compound	symmetry	system	functional	remark	result
O-site vacancy in the amorphous phase of Ga2O3	-	site average	HSE06	a learned potential made the glass; not checked against measurements; the RPA puts such levels lower in energy	(2+/0) transition level below the conduction band 0.50 eV; depth of the ε(+2/0) transition level below the CBM, after any downhill hop at each charge 0.33 eV
one F atom replacing one O atom in amorphous In-Ga-Zn oxide (In:Ga:Zn atomic ratio 2:2:1)	-	at the position of a host O atom formerly bound to In (2.05 Å), In (2.13 Å) and In (2.16 Å)	HISS	a learned potential made the glass; not checked against measurements; one site in one model; includes a lasting rearrangement of the glass	(+/−) transition level below the conduction band 0.04 eV
ferroelectric LiNbO3	-	interstitial P (P(i))	HSE06	a lower state may be missing; the host's gap is unsure; this method missed its lab check	(3+/2+) triple donor level below the conduction band 0.68 eV
hexagonal La2O3	-	interstitial Zn (Zn(i))	DD-RSH-CAM	r2SCAN misplaces the host's 4f levels; a lower state may be missing; the host's gap may be too wide; this method missed its lab check	(0/−) acceptor level below the conduction band 1.29 eV; (−/3−) transition level below the conduction band 0.85 eV
self-trapped holes (a peroxide at charge +2) in amorphous In-Zn oxide (In:Zn = 5:1)	-	on atoms within a few Å of an O site at the VBM, initial O–In bond lengths 2.16, 2.16, 2.25 and 2.49 Å	HISS	a learned potential made the glass; not checked against measurements, and a related check on crystals missed; one site in one model	(2+/0) transition level below the conduction band 1.54 eV; (2+/0) transition level above the valence band 1.37 eV
O at an interstitial site in amorphous In-Ga oxide (In:Ga = 1:1 at. ratio)	-	where the defect of charge 0 is a peroxide species, first O coordinated to Ga at 1.91 Å and In at 2.38 Å, second to In at 2.12 and 2.13 Å	r²SCAN	a learned potential made the glass; not checked against measurements, and a related check on crystals missed; the RPA puts such levels lower in energy; one site in one model	(0/2−) transition level below the conduction band 0.60 eV
B-Nb2O5	C2/c	Cl on O's site, on the 8f site with 2 Nb neighbours at a mean 1.94 Å	HSE06	the host's gap is unsure; this method missed its lab check	(+/0) donor level below the conduction band 0.49 eV
V_O in amorphous In-Ga-O (In:Ga = 1:2 at. ratio)	-	180-atom model no. 4	HISS	a learned potential made the glass; not checked against measurements	energy of the conduction band minimum relative to the (+2/0) transition level, between each charge state's most favourable site 0.08 eV
N dopant at the O site of amorphous In-Ga-O with cation ratio In:Ga = 1:5	-	O site originally coordinated by two Ga at 1.86 and 1.89 Å and one In at 2.08 Å	HISS	a learned potential made the glass; not checked against measurements, and a related check on crystals missed; one site in one model; includes a lasting rearrangement of the glass	(+/−) transition level below the conduction band 2.24 eV; (+/−) transition level above the valence band 2.02 eV
self-trapped holes (a peroxide at charge +2) in amorphous In-Ga-Zn oxide (In:Ga:Zn = 2:3:1)	-	localized within a few Å of an O site at the valence band maximum, originally coordinated by Ga, Zn and In at 1.90, 1.96 and 2.09 Å, respectively	HSE06	a learned potential made the glass; not checked against measurements, and a related check on crystals missed; one site in one model	(2+/0) transition level below the conduction band 1.57 eV; (2+/0) transition level above the valence band 1.26 eV
O interstitial in 2:1:3 (In:Ga:Zn) amorphous In-Ga-Zn oxide	-	at a site where it rests at charge 0 as a peroxide ion, with O bonded to Zn at 1.98 Å, Zn at 2.06 Å, Zn at 2.07 Å, and O bonded to Zn at 1.92 Å, In at 2.20 Å	HSE06	a learned potential made the glass; not checked against measurements, and a related check on crystals missed; a single hole may be bound too weakly; one site in one model	(0/−) acceptor level below the conduction band 0.41 eV; (−/2−) double acceptor level below the conduction band 1.18 eV; (0/−) acceptor level above the valence band 1.82 eV; (−/2−) double acceptor level above the valence band 1.05 eV
interstitial H in amorphous In-Sn-Zn oxide (In:Sn:Zn = 3:1:2)	-	145-atom sample no. 3	r²SCAN	a learned potential made the glass; not checked against measurements; the RPA puts such levels lower in energy; the trap may ionise in a larger cell	energy of the conduction band minimum relative to the (+1/-1) transition level, between each charge state's most favourable site -1.03 eV